Computed values

Within PET-OMAD-S (machine-learned potential), Sc2Y2GaP5 (space group R-3m) is found to have an elastic stiffness c11 of 121.5 GPa, an elastic stiffness c12 of 90.83 GPa, an elastic stiffness c13 of 62.46 GPa, an elastic stiffness c33 of 148.7 GPa and an elastic stiffness c44 of -44.50 GPa.
Within PET-OMat-S (machine-learned potential), Fe2AgSe2 (space group I4/mmm) is found to have an elastic stiffness c11 of 84.96 GPa, an elastic stiffness c12 of 78.95 GPa, an elastic stiffness c13 of 39.65 GPa, an elastic stiffness c33 of 62.47 GPa and an elastic stiffness c44 of -19.48 GPa.
Ba2MgSb2 (space group P-3m1) was studied in PBEsol (remark: doubtful: the cell is unstable against strain in DFT), where its elastic stiffness c11 equals 29.53 GPa, its elastic stiffness c12 equals 35.73 GPa, its elastic stiffness c13 equals 14.72 GPa, its elastic stiffness c33 equals 56.94 GPa and its elastic stiffness c44 equals 12.10 GPa.
Within PET-MAD-S 1.6 (machine-learned potential), ZnGeSb (space group P-3m1) is found to have an elastic stiffness c11 of 99.22 GPa, an elastic stiffness c12 of 40.12 GPa, an elastic stiffness c13 of 4.59 GPa, an elastic stiffness c33 of 52.10 GPa and an elastic stiffness c44 of -20.83 GPa.
Within PBEsol, ordered FeSn0.5Si0.5 (space group P4/mmm) (remark: doubtful) is found to have an elastic stiffness c11 of 366.4 GPa, an elastic stiffness c13 of 129.9 GPa, an elastic stiffness c33 of 294.5 GPa, a Hill-averaged Poisson ratio of 0.339 and a longitudinal sound speed in the polycrystalline material of 5.794 km/s.
KIn3As2Se2 (space group P-4m2) was studied in PET-MAD-S 1.6 (machine-learned potential) (remark: doubtful: the cell is unstable against strain in DFT), where its elastic stiffness c11 equals 67.70 GPa, its elastic stiffness c12 equals 12.92 GPa, its elastic stiffness c13 equals 28.93 GPa, its elastic stiffness c33 equals 61.18 GPa and its elastic stiffness c44 equals -21.33 GPa.
Within PBEsol, Mg2InBi5 (space group I4/mmm) (remark: doubtful) is found to have an elastic stiffness c11 of 60.81 GPa and an elastic stiffness c12 of 46.85 GPa.
Within rVV10, InSb5Te9 (space group P3m1) is found to have an elastic stiffness c11 of 58.85 GPa, an elastic stiffness c12 of 30.42 GPa, an elastic stiffness c13 of 24.78 GPa, an elastic stiffness c33 of 42.25 GPa and an elastic stiffness c44 of 0.63 GPa.
MgZnSn (space group P6_3/mmc) was studied in PET-OMat-S (machine-learned potential), where its elastic stiffness c11 equals 59.84 GPa, its elastic stiffness c12 equals 75.69 GPa, its elastic stiffness c13 equals 32.35 GPa, its elastic stiffness c33 equals 87.15 GPa and its elastic stiffness c44 equals -1.62 GPa.
Within r2SCAN, Rh2CoAs (space group I4/mmm) (remark: doubtful: the cell is unstable against strain in DFT) is found to have an elastic stiffness c11 of 20.31 GPa, an elastic stiffness c12 of 415.2 GPa, an elastic stiffness c13 of 172.1 GPa, an elastic stiffness c33 of 302.7 GPa and an elastic stiffness c44 of 75.73 GPa.
Within PET-MAD-S 1.6 (machine-learned potential), MgMoO4 (magnesium molybdate) (space group I4_1/a) is found to have an elastic stiffness c11 of 198.7 GPa, an elastic stiffness c12 of 118.3 GPa, an elastic stiffness c13 of 73.41 GPa, an elastic stiffness c33 of 112.3 GPa and an elastic stiffness c44 of 16.26 GPa.
Pt (platinum) (space group Im-3m) was studied in r2SCAN (remark: doubtful: the cell is unstable against strain in DFT), where its elastic stiffness c11 equals 197.9 GPa, its elastic stiffness c12 equals 290.9 GPa and its elastic stiffness c44 equals 149.6 GPa.
InSbSe2 (space group P4/mmm) was studied in r2SCAN (remark: doubtful: the cell is unstable against strain in DFT), where its elastic stiffness c11 equals 64.36 GPa, its elastic stiffness c12 equals 64.98 GPa, its elastic stiffness c13 equals 47.39 GPa, its elastic stiffness c33 equals 85.42 GPa, its elastic stiffness c44 equals 10.66 GPa and its arithmetic mean of the Voigt and Reuss shear moduli equals 21.01 GPa.
Within MACE-MPA-0 (machine-learned potential), PdCo6Au2In3 (space group P3m1) (remark: doubtful: it relaxed to a cell whose proportions differ from the given one's by over 8%) is found to have an elastic stiffness c11 of 128.9 GPa, an elastic stiffness c12 of 162.0 GPa, an elastic stiffness c13 of 89.63 GPa, an elastic stiffness c33 of 86.96 GPa and an elastic stiffness c44 of 19.40 GPa.
CaSc2Te4 (space group I422) was studied in PET-OMat-S (machine-learned potential) (remark: doubtful: the cell is unstable against strain in DFT), where its elastic stiffness c11 equals 15.47 GPa, its elastic stiffness c12 equals 28.49 GPa, its elastic stiffness c13 equals 12.21 GPa, its elastic stiffness c33 equals 75.23 GPa and its elastic stiffness c44 equals -9.75 GPa.
Within PBEsol, GaAlNSb (space group P3m1) (remark: doubtful: the cell is unstable against strain in DFT) is found to have an elastic stiffness c11 of 161.1 GPa, an elastic stiffness c12 of 84.17 GPa, an elastic stiffness c13 of 15.86 GPa, an elastic stiffness c33 of 79.18 GPa and an elastic stiffness c44 of -42.35 GPa.
Na4CuI5 (space group R-3m) was studied in SevenNet-0 (machine-learned potential), where its elastic stiffness c11 equals 18.05 GPa, its elastic stiffness c12 equals 26.93 GPa, its elastic stiffness c13 equals 13.63 GPa, its elastic stiffness c33 equals 31.98 GPa and its elastic stiffness c44 equals 9.51 GPa.
Within EAM (force field), W2CoPd4Cu (space group P4/mmm) is found to have an elastic stiffness c11 of 171.0 GPa, an elastic stiffness c12 of 206.2 GPa, an elastic stiffness c13 of 177.3 GPa, an elastic stiffness c33 of 259.3 GPa and an elastic stiffness c44 of 71.09 GPa.
BePb3S4 (space group R-3m) was studied in PET-OMAD-S (machine-learned potential), where its elastic stiffness c11 equals 38.72 GPa, its elastic stiffness c12 equals 91.92 GPa, its elastic stiffness c13 equals 50.75 GPa, its elastic stiffness c33 equals 127.9 GPa and its elastic stiffness c44 equals 37.85 GPa.
Within r2SCAN, CsBrF2 (space group P6_3/mmc) is found to have an elastic stiffness c11 of 20.57 GPa, an elastic stiffness c12 of 13.57 GPa, an elastic stiffness c13 of 11.10 GPa, an elastic stiffness c33 of 13.55 GPa and an elastic stiffness c44 of -0.75 GPa.
Cu2SrSe2 (space group P-3m1) was studied in r2SCAN (remark: doubtful: the cell is unstable against strain in DFT), where its elastic stiffness c11 equals 113.8 GPa, its elastic stiffness c12 equals 42.16 GPa, its elastic stiffness c13 equals 39.64 GPa, its elastic stiffness c33 equals 121.0 GPa and its elastic stiffness c44 equals -16.86 GPa.
Ag4SF2 (space group I4/mmm) was studied in SevenNet-l3i5+D3(BJ) (machine-learned potential), where its elastic stiffness c11 equals 93.61 GPa, its elastic stiffness c12 equals 28.17 GPa, its elastic stiffness c13 equals 18.63 GPa, its elastic stiffness c33 equals 82.35 GPa and its elastic stiffness c44 equals -5.64 GPa.
Within PET-MAD-S 1.6 (machine-learned potential), Hg4Cu3 (space group I4/mmm) is found to have an elastic stiffness c11 of 77.55 GPa, an elastic stiffness c12 of 76.96 GPa, an elastic stiffness c13 of 64.39 GPa, an elastic stiffness c33 of 78.66 GPa and an elastic stiffness c44 of -28.42 GPa.
Zr2CoPtCu2Ga2 (space group P-4m2) was studied in r2SCAN (remark: doubtful: the cell is unstable against strain in DFT), where its elastic stiffness c11 equals 176.7 GPa, its elastic stiffness c12 equals 156.7 GPa, its elastic stiffness c13 equals 154.2 GPa, its elastic stiffness c33 equals 181.1 GPa and its elastic stiffness c44 equals -39.80 GPa.